SnVS₄ (space group #14), neutral missing vanadium atom (Va_{V}), supercell of 24 atoms
functional: PBEsol+DMFT
largest paramagnetic-state d-shell local moment at long times: 1.628 Bohr magnetons
largest instantaneous d-shell magnetic moment: 2.289 Bohr magnetons

AgAu₄Mn(101) slab (space group #123), slab thickness = 6.3 Å
functional: PBEsol+DMFT
remark: not the ground state
largest paramagnetic-state d-shell local moment at long times: 4.096 Bohr magnetons
largest instantaneous d-shell magnetic moment: 4.161 Bohr magnetons

CrTiSiN (space group R3m), (11-20) surface, 7.2 Å film
functional: PBEsol+DMFT
largest paramagnetic-state d-shell local moment at long times: 3.744 Bohr magnetons
largest instantaneous d-shell magnetic moment: 3.933 Bohr magnetons

Mn₂YO₆ (space group #162), substitutional cadmium impurity at the manganese site (Cd_{Mn}), 1 in every 6 substituted
functional: PBEsol+DMFT
largest paramagnetic-state d-shell local moment at long times: 2.654 Bohr magnetons
largest instantaneous d-shell magnetic moment: 2.953 Bohr magnetons

Ti₅Te₄ (space group #87)
functional: PBEsol+DMFT
largest paramagnetic-state d-shell local moment at long times: 0.243 Bohr magnetons
largest instantaneous d-shell magnetic moment: 1.705 Bohr magnetons
quasiparticle mass enhancement: 1.295

Ru₂MgGe₂ (space group #139), substitutional lithium impurity at the magnesium site (Li_{Mg}), 1 in every 5 substituted
functional: PBEsol+DMFT
largest paramagnetic-state d-shell local moment at long times: 0.088 Bohr magnetons
largest instantaneous d-shell magnetic moment: 1.433 Bohr magnetons

VMgO₃ (space group #63), substitutional tungsten impurity at the vanadium site (W_{V}), 1 in every 8 substituted
functional: PBEsol+DMFT
largest paramagnetic-state d-shell local moment at long times: 1.030 Bohr magnetons
largest instantaneous d-shell magnetic moment: 1.595 Bohr magnetons

Hf5TiC3N3 (space group P3m1), neutral N vacancy (site 1 of 3), 36-atom cell
functional: PBEsol+DMFT
largest paramagnetic-state d-shell local moment at long times: 0.062 Bohr magnetons
largest instantaneous d-shell magnetic moment: 1.496 Bohr magnetons

AlMnB(010) slab (space group #12), slab thickness = 7.3 Å
functional: PBEsol+DMFT
largest paramagnetic-state d-shell local moment at long times: 2.434 Bohr magnetons
largest instantaneous d-shell magnetic moment: 2.896 Bohr magnetons

Co2Ag2Cu (space group R3m)
functional: PBEsol+DMFT
largest paramagnetic-state d-shell local moment at long times: 1.568 Bohr magnetons
largest instantaneous d-shell magnetic moment: 1.846 Bohr magnetons
quasiparticle mass enhancement: 5.718

β-beryllium oxide, substitutional rhodium impurity at the beryllium site (Rh_{Be}), 1 in every 16 substituted
functional: PBEsol+DMFT
largest paramagnetic-state d-shell local moment at long times: 2.582 Bohr magnetons
largest instantaneous d-shell magnetic moment: 2.650 Bohr magnetons

tetragonal rutile vanadium dioxide
functional: PBEsol+DMFT
largest paramagnetic-state d-shell local moment at long times: 0.646 Bohr magnetons
largest instantaneous d-shell magnetic moment: 1.572 Bohr magnetons

AlTiLa₃S₇ (space group #173)
functional: PBEsol+DMFT
largest paramagnetic-state d-shell local moment at long times: 1.454 Bohr magnetons
largest instantaneous d-shell magnetic moment: 1.900 Bohr magnetons

V₃N₂ (space group #167)
functional: PBEsol+DMFT
largest paramagnetic-state d-shell local moment at long times: 0.181 Bohr magnetons
largest instantaneous d-shell magnetic moment: 1.779 Bohr magnetons
quasiparticle mass enhancement: 1.311

SmRh2B2C (space group I4/mmm)
functional: PBEsol+DMFT
largest paramagnetic-state d-shell local moment at long times: 0.031 Bohr magnetons
largest instantaneous d-shell magnetic moment: 1.230 Bohr magnetons
quasiparticle mass enhancement: 1.055

InCu₄Mn (space group #186)
functional: PBEsol+DMFT
largest paramagnetic-state d-shell local moment at long times: 3.719 Bohr magnetons
largest instantaneous d-shell magnetic moment: 3.819 Bohr magnetons

BiGaIr₂Nb₂ (space group #122)
functional: PBEsol+DMFT
largest paramagnetic-state d-shell local moment at long times: 0.000 Bohr magnetons
largest instantaneous d-shell magnetic moment: 1.699 Bohr magnetons

2H-niobium diselenide, substitutional iron impurity at the niobium site (Fe_{Nb}), 1 in every 8 substituted
functional: PBEsol+DMFT
largest paramagnetic-state d-shell local moment at long times: 0.271 Bohr magnetons
largest instantaneous d-shell magnetic moment: 1.828 Bohr magnetons

AlFeCr₂ (space group #216)
functional: PBEsol+DMFT
largest paramagnetic-state d-shell local moment at long times: 0.656 Bohr magnetons
largest instantaneous d-shell magnetic moment: 2.085 Bohr magnetons

Cu₃SrO₄ (space group #65)
functional: PBEsol+DMFT
largest paramagnetic-state d-shell local moment at long times: 0.472 Bohr magnetons
largest instantaneous d-shell magnetic moment: 0.910 Bohr magnetons
quasiparticle mass enhancement: 3.433

TiSi₃C₄ (space group #38)
functional: PBEsol+DMFT
largest paramagnetic-state d-shell local moment at long times: 0.032 Bohr magnetons
largest instantaneous d-shell magnetic moment: 1.437 Bohr magnetons

Mo₃WSe₃Te₅ (space group #1)
functional: PBEsol+DMFT
largest paramagnetic-state d-shell local moment at long times: 0.044 Bohr magnetons
largest instantaneous d-shell magnetic moment: 1.782 Bohr magnetons

Ga₅Mn₂, (100)-cut slab, about 9 Å thick, with aluminum in place of the outermost gallium
functional: PBEsol+DMFT
largest paramagnetic-state d-shell local moment at long times: 3.064 Bohr magnetons
largest instantaneous d-shell magnetic moment: 3.309 Bohr magnetons

Fe2Pd2NiPt5 (space group P1)
functional: PBEsol+DMFT
largest paramagnetic-state d-shell local moment at long times: 2.874 Bohr magnetons
largest instantaneous d-shell magnetic moment: 3.025 Bohr magnetons

Ta6Mo (space group R-3m), W substituting for Ta (next to 3 Mo and 11 Ta), 1 in 24
functional: PBEsol+DMFT
largest paramagnetic-state d-shell local moment at long times: 0.113 Bohr magnetons
largest instantaneous d-shell magnetic moment: 1.740 Bohr magnetons

NiRhSi₂ (space group #99), substitutional copper impurity at the nickel site (Cu_{Ni}), 1 in every 8 substituted
functional: PBEsol+DMFT
largest paramagnetic-state d-shell local moment at long times: 0.031 Bohr magnetons
largest instantaneous d-shell magnetic moment: 1.135 Bohr magnetons

IrFeYSi₂(100) slab (space group #119), slab thickness = 8.0 Å
functional: PBEsol+DMFT
largest paramagnetic-state d-shell local moment at long times: 2.087 Bohr magnetons
largest instantaneous d-shell magnetic moment: 2.418 Bohr magnetons

Cu2CrS4 (space group I-42m), sheet, 1 layer
functional: PBEsol+DMFT
largest paramagnetic-state d-shell local moment at long times: 0.063 Bohr magnetons
largest instantaneous d-shell magnetic moment: 1.844 Bohr magnetons

Ru₂B₃ (space group #194)
functional: PBEsol+DMFT
largest paramagnetic-state d-shell local moment at long times: 0.074 Bohr magnetons
largest instantaneous d-shell magnetic moment: 1.512 Bohr magnetons

Hf2RuAl3 (space group R-3m), neutral Al-on-Ru antisite, 24-atom cell
functional: PBEsol+DMFT
largest paramagnetic-state d-shell local moment at long times: 0.100 Bohr magnetons
largest instantaneous d-shell magnetic moment: 1.465 Bohr magnetons

BaNb7O9 (space group P4/mmm)
functional: PBEsol+DMFT
largest paramagnetic-state d-shell local moment at long times: 0.098 Bohr magnetons
largest instantaneous d-shell magnetic moment: 1.578 Bohr magnetons

CrNa₃O₄(100) slab (space group #121), slab thickness = 7.5 Å
functional: PBEsol+DMFT
largest paramagnetic-state d-shell local moment at long times: 1.836 Bohr magnetons
largest instantaneous d-shell magnetic moment: 2.234 Bohr magnetons